| Crystal | Space group | Method | Result |
|---|---|---|---|
| Al3NPAs | Imm2 | PET-MAD-S 1.6 (machine-learned potential) | compression modulus 101 GPa |
| Zn2Sr | Fd-3m | revPBE | DOS within ~0.2 eV of EF 0.726 states/eV per atom |